defective SrZrO3 in the perovskite structure with 1 Sr vacancy and 2 Zr-site Nb per 8 f.u., lowest arrangement found, stress-free, space group P1
functional: r2SCAN+rVV10
remark: not checked against measurements
largest displacement of O from its ideal site: 0.50 Å

alpha-alumina, substitutional Si on the Al site complexed with an O interstitial, charge 0, spin 1/2, about C1 symmetry, nucleus: Al with 6 O at 1.83 to 2.06 Å, 2.31 Å from the atom with the most spin
functional: r2SCAN on HSE06 geometries
remark: this charge is never the stable one; the isotropic part lacks core polarization
isotropic ²⁷Al hyperfine coupling a: -17.3 MHz
axial ²⁷Al hyperfine coupling b (A∥ = a + 2b): 0.77 MHz

Ta(110) (clean surface), ordered monolayer of the alkyne C14H26 (R-C≡CH → RCC* + ½ H2, R = dodecyl)
functional: optB88-vdW on rev-vdW-DF2 geometries
remark: not checked against measurements; a small difference, which magnifies errors
reaction energy per added molecule (on going from 3.72 to 4.35 per nm², negative if favourable): -4.7 eV
reaction energy per added molecule (on going from 4.35 to 5.21 per nm², negative if favourable): -4.6 eV

AlHI2* → AlI2* + H* on Al/Cu-terminated θ-CuAl2(101)
functional: harmonic transition-state theory on optB88-vdW//rev-vdW-DF2
remark: the same calculation in rev-vdW-DF2 missed its lab check on barriers
log10 of the forward rate constant in s⁻¹ (200 °C): 10.3
log10 of the forward rate constant in s⁻¹ (300 °C): 10.7
log10 of the forward rate constant in s⁻¹ (400 °C): 11.0
log10 of the backward rate constant in s⁻¹ (300 °C, per site at unit coverages): 10.5
log10 of the reaction probability per collision from the gas (300 °C): 0.0

O vacancy with added F near the interface of orthorhombic Hf0.5Zr0.5O2(100) on amorphous SiO2, 1.9 Å into the amorphous SiO2 from interface 1
functional: DFT-HSE06
remark: one site in one model; shallow levels aren't counted
stable charge with the Fermi level at the VBM of orthorhombic Hf0.5Zr0.5O2: 1 e
stable charge with the Fermi level at the CBM of orthorhombic Hf0.5Zr0.5O2: -1 e

Pt_Mo defect 4.6 Å beneath the Si-terminated hexagonal MoSi2(10-11) surface
functional: rev-vdW-DF2
height of Pt above the clean surface's top atoms: -4.66 Å
displacement of Pt from the lattice site: 0.12 Å
distance from Pt to the nearest Si: 2.57 Å
distance from Pt to the nearest Mo: 3.08 Å
Bader charge of Pt: -1.06 e
largest displacement of a host atom: 0.20 Å

beta-silicon nitride, substitutional Ti on the Si site complexed with a vacancy on the N sublattice, on the N site with 3 Si neighbours at a mean 1.74 Å, net spin 1 μB at charge -2 and 2 μB at charge -3
functional: HISS
remark: the spin is unsure; this method missed its lab check
transition level above valence band (-2/-3): 6.15 eV
transition level below conduction band (-2/-3): 0.48 eV

subsurface interstitial N under the Al-terminated NiAl(100) surface, 1.5 N atoms/nm², most stable site up to 2.15 Å deep
functional: rev-vdW-DF2
remark: this method missed its lab check on pure metals; the clean slab may be magnetic
absorption energy (N taken from gaseous NH3 minus 3/2 H2, negative if exothermic): 1.38 eV

α-quartz germanium dioxide (P3_121, trigonal), substitutional F on the O site, net spin 1 μB at charge 0 and 0 μB at charge -1, in a metastable form at charge 0
functional: DD-r2SCAN
remark: one charge is never the lowest (negative U); it has rearranged away from the named sites; one vibration describes it poorly; such barriers missed their lab check, and real ones can be far lower
classical capture barrier from the configuration-coordinate curves (electron capture at charge 0): 0.02 eV
Marcus capture barrier (electron capture at charge 0): 0.00 eV

HfO2/Si(001) stack, Si atom (bonded to 1 P at 2.20 Å and 3 Si at 2.37 to 2.42 Å; bonded to the added P; 1.6 Å into the Si from the interface) at a Si dangling bond (backed by two Si and one O) with P in place of the Si (charge -2; 0.4 Å into the Si from the interface) in a stack
functional: PBEsol ΔSCF on HSE06 geometries
remark: atoms' shifts narrowly missed their lab check; one small model of the interface; includes a wider rearrangement of the stack; the frozen core made Si's shifts 12% too large in test molecules
core-level Si 2p binding-energy shift (relative to the same atom without the defect): -0.23 eV
initial-state part of the Si 2p shift (relative to the same atom without the defect): -0.20 eV
final-state (screening) part of the Si 2p shift (relative to the same atom without the defect): -0.03 eV

aqueous-phase hydrolysis of the B–N linkage in the cluster B(NH2)(OH)-NHB(NH2)2 modelling boron nitride, 3 further explicit waters, in pure water, associative path
functional: ωB97M-V/SMD//B3LYP-D4
remark: this method missed its lab check
electronic energy of the third intermediate relative to the separated reactants (adduct): -27.8 kJ/mol
electronic energy of the fourth transition state relative to the separated reactants (H transfer): -16.0 kJ/mol
electronic energy of the fourth intermediate relative to the separated reactants (adduct): -30.4 kJ/mol
electronic energy of the fifth transition state relative to the separated reactants (B-N breaks): -19.0 kJ/mol
electronic energy of the product complex relative to the separated reactants: -66.0 kJ/mol

amorphous In-Zn-O with In:Zn = 1:5, O atom (bonded to 2 In and 2 Zn at 1.93 to 2.29 Å), defect-free, quenched sample 4
functional: r2SCAN with semicore states
remark: such values missed their lab check; a learned potential made the glass
quadrupole coupling C_Q of ¹⁷O: 1.70 MHz